Calculated properties

| Crystal | Space group | Theory | Result |
|---|---|---|---|
| AlZnZrSc | P4mm | r2SCAN meta-GGA | mean Bader effective charge QB of Sc 1.36 e; mean Bader effective charge QB of Zr 0.93 e; mean Bader effective charge QB of Zn -1.17 e; mean Bader effective charge QB of Al -1.12 e |
| C12H26Cl2N2O4Pd | P-1 | r2SCAN+rVV10 | mean Bader effective charge QB of N -1.02 e; mean Bader effective charge QB of H 0.07 e; mean Bader effective charge QB of Pd 0.74 e; mean Bader effective charge QB of C 0.43 e; mean Bader effective charge QB of O -1.13 e; mean Bader effective charge QB of Cl -0.60 e |
| Sn₄Gd₅ | Pnma | r2SCAN meta-GGA | mean Bader effective charge QB of Gd 1.34 e; mean Bader effective charge QB of Sn -1.67 e |
| Ca4Au2Bi5 | P2/m | r2SCAN+rVV10 | mean Bader effective charge QB of Ca 1.38 e; mean Bader effective charge QB of Au -1.03 e; mean Bader effective charge QB of Bi -0.69 e |